When GeSi5N8 [Pm] (-0.8% uniaxial strain along [100]) is calculated with CHGNet 0.3.0 (machine-learned potential), the strain energy per atom is 0.446 meV per atom and the uniaxial normal stress (compression negative) is -1.594 GPa.
We ran DFT-LDA on BeCl<sub>2</sub> [Ibam] (on the lattice of BeBr2) and found that its harmonic average of the effective mass of holes over crystal directions is 3.679 m_0.